Simulation summary

compound & space group & case & method & remark & formation energy [eV] \\
\hline
Sc$_{7}$As$_{2}$Te$_{2}$ & Imm2 & neutral Te vacancy (7-fold site), relative to the pure elements, supercell of 33 atoms & PET-OMAD-S (machine-learned potential) & - & 3.74 \\
Ba$_{2}$MnReO$_{6}$ & I4/mmm & neutral Ba vacancy, relative to the pure elements, supercell of 30 atoms & DFT (PBEsol) & doubtful & 4.64 \\